Within r2SCAN, Ba₆Sr₈Ir (R3̄) is found to have a quadrupole coupling size (Ir) of 18.4 MHz and a highest NQR line (Ir) of 9.22 MHz.